Formula & Case & Functional & Remark & BE(Ga 2p3/2) relative to E_vac of the surface prior to adsorption (single-line experimental calibration) [eV] \\
\hline
clean β-Ga2O3(010) surface & surface Ga atom (bonded to 5 O; 1.7 Å below the adsorbate-free surface's top heavy atom) beside reacted SiCl4 (split into Cl2Si (on O) and 2 × Cl (on Ga)), adsorbate coverage of 0.73 per nm² & PBEsol ΔSCF on r²SCAN+rVV10 geometries & its lab check passed, but had no case like this; the surface is metastable, as it has a lower form; its calibration, in a metal, may not carry over; other products may be lower & 1123.69 \\